Crystal & Space group & Functional & Result \\
\hline
NbMo6 & R-3m & MACE-MPA-0 (machine-learned potential) & Voigt–Reuss–Hill shear modulus 108.4 GPa; Young's modulus (Voigt–Reuss–Hill average) 291.1 GPa; c$_{11}$ 443.3 GPa; c$_{12}$ 227.1 GPa; c$_{13}$ 253.5 GPa; c$_{33}$ 419.5 GPa \\
Sc5Hf3C8 & R-3m & SevenNet-l3i5 (machine-learned potential) & Voigt–Reuss–Hill shear modulus 126.7 GPa; Young's modulus (Voigt–Reuss–Hill average) 306.3 GPa; c$_{11}$ 342.6 GPa; c$_{12}$ 87.45 GPa; c$_{13}$ 96.58 GPa; c$_{33}$ 330.0 GPa \\
Mg2La3In & Cmmm & MACE-MPA-0 (machine-learned potential) & Voigt–Reuss–Hill shear modulus 20.79 GPa; Young's modulus (Voigt–Reuss–Hill average) 53.46 GPa; Hill-averaged Poisson ratio 0.286; longitudinal wave velocity of the polycrystalline aggregate 3.656 km s⁻¹; transverse wave speed c$_{T}$ in a polycrystalline solid 2.002 km s⁻¹; Debye temperature Θ$_{D}$ from the average sound velocity 211.7 K \\
Pb$_{3}$SnTe$_{4}$ & Cmmm & GFN1-xTB (tight binding) & Voigt–Reuss–Hill shear modulus 54.05 GPa; Young's modulus (Voigt–Reuss–Hill average) 137.4 GPa; Hill-averaged Poisson ratio 0.271; longitudinal wave velocity of the polycrystalline aggregate 4.370 km s⁻¹; transverse wave speed c$_{T}$ in a polycrystalline solid 2.450 km s⁻¹; Debye temperature Θ$_{D}$ from the average sound velocity 264.7 K \\
PuPb & Cmmm & MACE-MPA-0 (machine-learned potential) & Voigt–Reuss–Hill shear modulus 26.50 GPa; Young's modulus (Voigt–Reuss–Hill average) 69.48 GPa; highest Γ-point phonon frequency of the simulation cell 99.71 cm-1; Hill-averaged Poisson ratio 0.311; longitudinal wave velocity of the polycrystalline aggregate 2.682 km s⁻¹; transverse wave speed c$_{T}$ in a polycrystalline solid 1.405 km s⁻¹ \\
TaW5 & C2/m & EAM (force field) & Voigt–Reuss–Hill shear modulus 139.4 GPa; Young's modulus (Voigt–Reuss–Hill average) 359.7 GPa; Hill-averaged Poisson ratio 0.290; longitudinal wave velocity of the polycrystalline aggregate 5.001 km s⁻¹; transverse wave speed c$_{T}$ in a polycrystalline solid 2.717 km s⁻¹; Debye temperature Θ$_{D}$ from the average sound velocity 357.2 K \\
NbW$_{4}$Mo$_{5}$ & P4/mmm & r²SCAN & Voigt–Reuss–Hill shear modulus 135.9 GPa; Young's modulus (Voigt–Reuss–Hill average) 351.2 GPa; c$_{11}$ 517.0 GPa; c$_{12}$ 162.2 GPa; c$_{13}$ 167.0 GPa; c$_{33}$ 507.6 GPa \\
Li2SrO2 & P-3m1 & GGA-PBEsol & Voigt–Reuss–Hill shear modulus 54.17 GPa; Young's modulus (Voigt–Reuss–Hill average) 133.8 GPa; c$_{11}$ 138.5 GPa; c$_{12}$ 42.96 GPa; c$_{13}$ 54.73 GPa \\